First-principles data

r2SCAN meta-GGA gives AlPt (#194) an atomic volume of 16.6 Å^3/atom. r2SCAN meta-GGA gives TaCa<sub>2</sub>SbO<sub>7</sub> (#74) an atomic volume of 12.9 Å^3/atom. r2SCAN meta-GGA predicts that ThGe (#194) has a compression modulus of 84 GPa. r2SCANh gives Zn<sub>8</sub>Ge<sub>6</sub>IrTaO<sub>24</sub> (#2) a calculated energy gap including spin-orbit interaction of 1.70 eV, a calculated density of 7.48 g/cm³ and a signed distance to the hull of all other phases (positive above) of 125 meV/atom. HSE06 hybrid DFT gives magnesium difluoride (MgF<sub>2</sub>) (#62) a calculated direct gap E<sub>g</sub>^dir of 9.23 eV. In experiments on MgF2 (P42/mnm), the band gap is 12.2 eV. r2SCAN meta-GGA predicts that PdBa<sub>2</sub>Si (#11) has an atomic volume of 31.7 Å^3/atom. r2SCAN meta-GGA gives Sn<sub>4</sub>AlCu<sub>3</sub>Ir<sub>2</sub>Hf<sub>5</sub> (#5) a compression modulus of 131 GPa. r2SCAN meta-GGA predicts that Sc6Ti20WC26 (Fm-3m) has a ΔE<sub>f</sub> of -0.85 eV atom⁻¹.